Computed values

| Crystal | Space group | Case | Theory | Result |
|---|---|---|---|---|
| MnBi2S4 | R-3m | - | rev-vdW-DF2 | magnetic moment per atom 0.71 μ_B/atom |
| B12GeC2 | Cm | -2.4% uniaxial strain parallel to [001] | rev-vdW-DF2 | electron effective mass 0.46 m_e |
| In4AsPSb2 | Pm | +1% uniaxial strain parallel to [100] | PET-OMAD-S (machine-learned potential) | energy difference ΔE with respect to the unstrained lattice 0.326 meV atom⁻¹; uniaxial normal stress (compression negative) 0.363 GPa |
| In4Se3S | P3m1 | - | LDA | mean atomic volume 27.0 A^3/atom |